crystal, case, functional, remark, O K-edge absorption onset shift relative to the same atom without the defect [eV], shift in the center of gravity of the O K-edge absorption relative to the same atom without the defect [eV]
InGaZnO4 (amorphous), "O atom (neighbours Ga at 1.85 Å (which has 4 O), Zn at 1.87 Å (3 O), In at 2.27 Å (6 O), In at 2.39 Å (6 O); 3.02 Å from the defect) at an O vacancy (charge 0; the missing O was bonded to 2 Ga and 1 Zn; nearest metals Ga at 1.6 Å, Ga at 1.6 Å, Zn at 2.0 Å, Zn at 3.8 Å and In at 3.8 Å)", r2SCAN with half a core hole, such values missed their lab check; a learned potential made the glass, -0.70, -0.04